DFT results

Compound; System; Functional; Remark; Result
polar orthorhombic (Pca21) ZrO2 with La on 3.12% of the cation sites, Al on 3.12% of the cation sites and compensating vacancies on 1.56% of the O sites; stress-free, one quasi-random Zr30LaAlO63 cell, uniform polarization reversal with the polar and spacer layers swapping roles; r2SCAN; not checked against measurements; "energy difference between the reversed and initial states at fixed dopant positions 13.9 meV per formula unit; switched charge density along c divided by two (Ps) 45.1 μC/cm2"
a 5-atom Pd cluster on Ru(0001); lowest form found, unreacted with the surface; RPBE; "the same calculation in r2SCAN+rVV10 missed its lab check; a larger cell may hold a lower, longer shape"; dissociation energy for loss of one atom as an isolated adatom 0.33 eV
amorphous InGaZnO4 (cooled at 270 K/ps); "O atom (bonded to 2 In and 2 Zn; 2.57 Å from the defect) at an O vacancy (charge 0; the missing O was bonded to 1 In, 2 Ga and 1 Zn; nearest metals Ga at 1.5 Å, Zn at 1.7 Å, Ga at 2.4 Å, In at 2.5 Å and In at 3.5 Å)"; HSE06 on r2SCAN geometries; "such values missed their lab check; a learned potential made the glass"; ¹⁷O quadrupolar coupling constant C_Q -1.77 MHz
α-cristobalite SiO₂(101) terminated by 4.9 non-geminal single silanol groups per nm²; "reaction O-Ru(EtCp)* + H2O → O-Ru(OH)* + EtCpH (co-reactant's ligand exchange; following O-H* + Ru(EtCp)(dmpd) → O-Ru(EtCp)* + Hdmpd; the grafted Ru is bonded to one O and one OH of the surface; dmpd = 2,4-dimethylpentadienyl), surface supercell of 1.63 nm²"; transition-state theory on rev-vdW-DF2//r2SCAN+rVV10; "r2SCAN+rVV10 missed its lab check on barriers; a lower path may exist; a spin crossing wasn't calculated; the products lie above the transition state"; "lg(r/s⁻¹) per free surface site, gas → TS, 1 Torr, 100 °C 1.7; lg(r/s⁻¹) per free surface site, gas → TS, 1 Torr, 200 °C 1.5; lg(r/s⁻¹) per free surface site, gas → TS, 1 Torr, 300 °C 1.4; lg(r/s⁻¹) per free surface site, gas → TS, 1 Torr, 400 °C 1.3; base-10 logarithm of the rate constant (s⁻¹) at 100 °C, with the adsorbed state as the initial state 2.1; base-10 logarithm of the rate constant (s⁻¹) at 200 °C, with the adsorbed state as the initial state 4.2"
gas-phase dissociation TeH(vinyl)⁺ → TeH + C2H3⁺; -; ωB97M-V//ωB97X-D3(BJ); not checked against measurements; 0 K dissociation energy 2.83 eV
Al(CH₃)ClI* dissociation to Al(CH₃)I* + Cl* on the (110) face of the γ phase of TiAl, Al-terminated; -; optB88-vdW//rev-vdW-DF2; this method puts whole depositions too far uphill; reaction energy with each species adsorbed separately 0.18 eV
reaction Rh(O)H⁺(g) → RhH⁺(g) + O(g); -; ωB97M-V//ωB97X-D3(BJ); "not checked against measurements; unsure, as CCSD(T) disagrees"; 0 K dissociation energy 2.66 eV
O3 adsorbed on β-Si3N4(0001) with 6.0 OH and 6.0 NH per nm²; coverage 0.67 per nm², intact; HSE06-D3//r2SCAN+rVV10; "not checked against measurements; the gap nearly closes, so it's sensitive to the cell and method; the surface is metastable, as it has a lower form"; ΔE_ads (negative means binding) -0.25 eV